Computed values

When Cu4TiTe4 (211) (P-43m, #215) is calculated with DFT-r2SCAN (remark: may be polar), the surface energy γ is 0.42 J/m2.
We ran r2SCAN+rVV10 on Sb2I2F11 (201) (C2, #5) (remark: perhaps lowered by a distortion) and found that its surface energy γ is 0.22 J/m2.
We ran DFT-r2SCAN on Mg2Co5B4 (130) (Pbam, #55) and found that its surface energy γ is 2.01 J/m2.
When ScHf3Co8 (11-26) (R3m, #160) is calculated with DFT-r2SCAN, the surface energy γ is 2.42 J/m2.